Calculated properties

| crystal | space group | system | method | remark | result |
|---|---|---|---|---|---|
| Na2ZnPH | P21/m, No. 11 | - | PBEsol+D3(BJ) | doubtful: it includes the strain energy of another functional's geometry | formation energy per atom -0.3 eV/atom |
| Pb6S4SeTe | Cm, No. 8 | neutral antisite Te on the S sublattice (TeS) (site 2 of 4), 36-atom host supercell, chemical potentials taken from the elemental phases | rVV10 | - | defect formation enthalpy ΔHf 0.7 eV |
| LaLuW3O12 | Cc, No. 9 | - | BEEF-vdW | - | hole effective mass (harmonic mean over directions) 5.300 m0; median optical transition energy 7.805 eV |
| La2IrRhP2O2 | P-4m2, No. 115 | substitutional Mn on the Rh site (MnRh), 1 of 4 replaced | DFT-r2SCAN | - | unit cell dimension a 4.001 Å; lattice constant c 8.632 Å; doped-site bond distance d_avg, averaged over the 4 nearest neighbours 2.224 Å; relative variation of the volume per atom -0.753 % |
| Fe2BiSbO8 | Immm, No. 71 | - | DFT-r2SCAN | not the ground state | volume 12 Å3/atom |
| Au3Ag4 | C2/m, No. 12 | - | HISS | - | calculated bandgap 0.0 eV |
| Pd5ZnSe | P4/mmm, No. 123 | substitutional Cu on the Pd site (CuPd) (12-fold site), 1 of 20 replaced | DFT-PBEsol | - | unit cell dimension a 3.935 Å; lattice constant c 6.858 Å; doped-site bond distance d_avg, averaged over the 12 nearest neighbours 2.710 Å; relative variation of the volume per atom -0.439 % |
| (0 0 1)-oriented Ba4PbAt4 surface | C2/m, No. 12 | 10.6 Å thin film | N12-SX | doubtful: it includes the strain energy of another functional's geometry | specific surface energy 0.1 J/m^2 |